Simulation summary

crystal  space group  case  method  remark  result
BaCd3Sn2O8  Pm  -  DFT (PBEsol)  -  transverse sound velocity vt of the polycrystalline aggregate 2.055 km/s; elastic Debye temperature θD 289.8 K
Fr2AgBiBr6  Fm-3m  -  r2SCAN+D3(BJ)-ATM  -  static εr 11
Ga2AlN3  P31m  -  r2SCAN meta-GGA  -  min. optical phonon freq. at Γ (imag. as negative) 164.0 cm⁻¹; isotropic average of the lattice thermal conductivity tensor at room temperature 126.5 W/(m K); κL (⊥ c, 300 K) 129.1 W/(m K); κL along the c axis at room temperature 121.5 W/(m K); average lattice thermal conductivity of the isotopically pure crystal at room temperature 134.7 W/(m K)
ZnCdSe2  Cm  P = 1 GPa  r2SCAN meta-GGA  -  lattice parameter a 13.72 Å; b 4.121 Å; unit-cell parameter c 7.228 Å; crystal density 5.535 g/cc; ⟨dNN⟩ 2.490 Å; Zn-site bond length averaged over the 4 nearest neighbours 2.454 Å
Pb3Si2  R-3m  -  PET-OMat-S (machine-learned potential)  -  c44 11.61 GPa; Poisson's ratio (Voigt–Reuss–Hill average) 0.338; polycrystalline longitudinal sound velocity 2.889 km/s; transverse sound velocity vt of the polycrystalline aggregate 1.429 km/s; elastic Debye temperature θD 148.7 K
AlB3N4  Cm  under uniaxial strain of +0.8% in the [100] direction  r2SCAN+rVV10  -  volume per atom 9 Å³/atom
Cs2AgRhCl6  P-3m1  -  r2SCAN+D3(BJ)+SOC  doubtful  CBM effective mass 1.52 m0
B4NP2As  Pmm2  -  HSE06 hybrid DFT  -  calculated band gap 1.2 eV